Simulation summary

## Cu replacing Al at the Σ11(113)[1-10] symmetric tilt GB of L1_2-Al3Sc, substitutional at an Al site 2.5 Å from the GB plane, one solute per 1.11 nm²
r²SCAN results
remark: not checked against measurements
solute segregation energy, referenced to a substitutional site in bulk Al3Sc (negative values favour segregation): 0.20 eV

## gas-phase dissociative attachment (e + Zn(OH)2 → OH⁻ + Zn(OH))
B2GP-PLYP-D3(BJ)//ωB97X-D3(BJ) results
remark: not checked against measurements
thermochemical threshold Eth(0 K): 2.45 eV

## RuOF4 adsorbed on Ru(0001)
rev-vdW-DF2 results
shortest bond between an Ru atom of the adsorbate and an Ru atom of the surface: 2.46 Å
d(F_ads–Ru_surf), shortest: 2.10 Å
d(O_ads–Ru_surf), shortest: 2.01 Å
largest Ru-F bond length inside the adsorbate: 2.09 Å
intra-adsorbate Ru–O bond length: 2.06 Å

## Al0.67Sc0.33N (wurtzite), B content 8.33% of cation sites, (0001) film, εxx = εyy = +1%, single SQS cell (Al28Sc16B4N48), single ferroelectric domain
LDA results
remark: not checked against measurements
e33: 3.12 C m⁻²
e31: -0.85 C m⁻²
e15: -0.19 C m⁻²
e31,f: -3.40 C m⁻²

## near-interface Si dangling bond (back bonds: 2 Si, 1 O) in a HfO2/SiO2/Si(001) stack, interface 1 (SiO2 on the upper Si(001) face), 0.6 Å into the Si
HSE06 results
remark: one site in one model
net spin moment of the cell at charge +1: 0.00 μ_B
nearest-neighbor distance of the Si atom, to O, charge state +1: 1.606 Å
IAO charge of the Si atom, charge state +1: 0.85 e

## the gas-phase ion-pair formation e⁻ + nPrSH → CH2CH2SH⁺ (rearranged) + CH3⁻ + e⁻, parent molecule: 1-propanethiol
r2SCAN-D4//ωB97X-D3(BJ) results
remark: not checked against measurements
thermochemical threshold Eth(0 K): 10.29 eV

## cubic CdS (space group F-43m), Ta_{i}, atoms exchanged with reservoirs of the pure elements
rev-vdW-DF2 with HSE06 band edges results
remark: a lower state may be missing; an unsure finite-size correction; not checked against measurements
defect formation energy at mid-gap: 2.39 eV
favoured charge state with the Fermi energy at the middle of the band gap: 3 e

## fluorine at the coincidence-lattice interface between Mo(110) and bcc Ta(110), 1 solute per 0.63 nm², 9:8 surface unit cell match, twist angle 19.5°, Ta strain 1.1% and 1.1%
GGA-PBEsol results
remark: not checked against measurements; an idealized interface, with no sites tried inside the Ta; an atom of the conductor has entered the other material; a lower, rearranged form isn't counted
min E_seg vs. substitutional solute in bulk Mo (E_seg < 0: segregation favored): -2.03 eV

## wurtzite AlN (space group P63mc), interstitial Fe, charge +2, no free-carrier scattering, 1e20 defects/cm³
r2SCAN + T-matrix and Boltzmann transport results
remark: this method missed its lab check on dopants that give free carriers; the defect's scattering is probably a little low
average phonon-defect relaxation rate 1/τ at 2 THz, force-constant change only: 0.18 ns⁻¹
average phonon-defect relaxation rate 1/τ at 3 THz, force-constant change only: 0.91 ns⁻¹
average phonon-defect relaxation rate 1/τ at 4 THz, force-constant change only: 2.8 ns⁻¹
average phonon-defect relaxation rate 1/τ at 6 THz, force-constant change only: 25 ns⁻¹
average phonon-defect relaxation rate 1/τ at 8 THz, force-constant change only: 97 ns⁻¹
average phonon-defect relaxation rate 1/τ at 12 THz, force-constant change only: 110 ns⁻¹

## hydroxylated α-Al2O3 substrate, (0001) face, bridging OH site density 15.3 nm⁻², reaction O-H* + SiMe3(NC4H8) → O-SiMe3* + pyrrolidine (first ligand exchange), lateral cell area of 1.37 nm²
HSE06-D3(BJ)//r2SCAN+rVV10 results
remark: r2SCAN+rVV10 missed its lab check on barriers
activation energy from the adsorbed state: 2.04 eV
ΔE‡ measured from the infinitely separated reactants: 1.05 eV
Ea,rev (from adsorbed products): 2.13 eV
Ea,overall incl. desorption (largest energy increase from any state to a later one): 2.04 eV

## polar o-phase (Pca21) ZrO2 (100) film with 6 layers of metal ions and vacuum on both sides, polar axis c, 1×2 cell, bare, doped with 1 Al for Zr and 1 interstitial H per 51 Å² cell, dopants in the outermost cation layer
PBEsol on r2SCAN+rVV10 geometries results
remark: not checked against measurements; the doped film is only metastable
dissolution energy of aluminium from α-alumina and H2O, with monoclinic ZrO2 as by-product: -0.953 eV per Al
ΔE_vac(doped) − ΔE_vac(undoped) with ΔE_vac taken as dopant-side face minus far face: -0.08 eV

## baddeleyite-type HfO2, N_{i}–N_{i} pair, minimum-energy configuration at every charge state
HSE06 results
remark: not checked against measurements
hydrostatic strain-induced shift in formation energy for charge state q = +2 at ΔV/V = -1.5%, with EF at the valence band maximum: 290 meV
hydrostatic strain-induced shift in formation energy for charge state q = +2 at ΔV/V = +1.5%, with EF at the valence band maximum: -317 meV
formation enthalpy change of the defect in charge state +2 with -2% equibiaxial strain in the (001) plane, Fermi energy at the valence-band edge: 285 meV
formation enthalpy change of the defect in charge state +2 with +2% equibiaxial strain in the (001) plane, Fermi energy at the valence-band edge: -336 meV
formation energy relative to the unstrained crystal at -1% strain under [100] uniaxial stress, charge +2, Fermi energy at the valence band edge: 40 meV
formation energy relative to the unstrained crystal at +1% strain under [100] uniaxial stress, charge +2, Fermi energy at the valence band edge: -47 meV